First-principles data

Formula; Space group; Case; Method; Remark; Result
4H-SiC; P63mc; F on C's site, on the quasi-cubic site of C, net spin 0 μB at charge +3 and 1 μB at charge +2, in a metastable form at charge +3; r2SCAN + one-dimensional multiphonon theory with HSE06 coupling; "one charge is never the lowest (negative U); the repulsion is overstated; such values missed their lab check badly, and real capture can be far faster"; direct NMP hole capture cross section, 300 K, charge state +2 3.1e-20 cm²
monoclinic HfO2; -; Br at the O position, O site with 3 Hf ligands, mean bond length 2.08 Å, net spin moment 1 μB when the charge is +2 and 0 μB when it is +1; HSE06 + one-dimensional multiphonon theory; "it has rearranged away from the named sites; one charge is never the lowest (negative U); the host also self-traps holes; from an extrapolated curve; such values missed their lab check badly, and real capture can be far faster"; "direct NMP hole capture cross section, 300 K, charge state +1 5e-18 cm²; direct NMP hole capture cross section, 150 K, charge state +1 3.3e-19 cm²; direct NMP hole capture cross section, 450 K, charge state +1 1.7e-17 cm²; nonradiative hole capture coefficient at room temperature, direct multiphonon emission, for a centre initially in charge state +1 3.3e-11 cm³/s; local Arrhenius activation energy of the cross-section for capturing a hole at charge +1, near 300 K 0.09 eV"
beta-Si3N4; -; Au at the Si position, M_tot = 1 μ_B at q = -2, M_tot = 0 μ_B at q = -3; r2SCAN + one-dimensional multiphonon theory with HSE06 coupling; "from an extrapolated curve; other routes probably dominate; such values missed their lab check badly, and real capture can be far faster"; direct NMP hole capture cross section, 300 K, charge state -3 9.5e-22 cm²
diamond cubic Si; -; pair made of the C interstitial and a S substitutional, M_tot = 1 μ_B at q = +1, M_tot = 0 μ_B at q = 0; HISS + one-dimensional multiphonon theory with HSE06 coupling; "the same atoms are lower as another defect; such values missed their lab check badly, and real capture can be far faster"; direct NMP hole capture cross section, 300 K, charge state 0 2.7e-15 cm²